DFT results

compound & space group & system & theory & remark & result \\
\hline
tetragonal tungsten monoboride & - & uniaxial strain ε = -1.5% along [001] & r2SCAN & - & ⟨ε⊥⟩ 0.430 % \\
MoSSe & Cm, no. 8 & - & PBE+D3(BJ) & - & atomic volume 18.5 Å³/atom \\
MnCo6 & Cmcm & - & PET-OMat-S (machine-learned potential) & - & atomic volume 11.3 Å³/atom \\
Pb₂ZnSn₂Te₅ & P4mm, no. 99 & - & r2SCAN & doubtful & mean density of states in a window of roughly ±0.2 eV centred on EF 0.250 states/eV per atom \\